{"formula": "monoclinic HfO2", "sg": "P2_1/c", "case": "B_i, charge -2, spin 1/2, about C1 symmetry, nucleus: Hf with 7 O at 2.03 to 2.29 Å and 1 B at 2.55 Å, 2.55 Å from the atom with the most spin", "xc": "DD-PBE0 on HSE06 geometries", "remark": "hardly checked against measurements for such a metal; this charge is never the stable one; the orbital term is left out, and may be large; the isotropic part lacks core polarization", "isotropic ¹⁷⁷Hf hyperfine coupling a [MHz]": -4.00, "axial ¹⁷⁷Hf hyperfine coupling b (A∥ = a + 2b) [MHz]": 4.22}